Simulation summary

Task: estimate the PBE result for InScY2N4 [No. 139].
Answer: B0 161 GPa